{"formula": "AgRhS2", "sg": "No. 156", "xc": "DFT (PBEsol)", "mean electron effective mass [electron masses]": 0.30}
{"formula": "Pt5NiSi3", "sg": "No. 38", "xc": "DFT-LDA", "remark": "doubtful: it includes the strain energy of another functional's geometry", "formation energy [eV per atom]": -0.67}
{"formula": "Cu2CdSiS2Se2", "sg": "No. 42", "xc": "DSH", "computed smallest direct gap [eV]": 2.368}
{"formula": "Be5Co", "sg": "F-43m", "xc": "r2SCAN meta-GGA", "density [g/cm³]": 3.611, "mean distance to the nearest neighbour [Å]": 2.147, "lattice constant a [Å]": 5.762, "mean distance from the Co site to its 16 nearest neighbours [Å]": 2.415, "measured": "a = 5.852 Å (UNi5 type); Be5Co (phase not stated): density = 3.446 g/cm³ (X-ray density)"}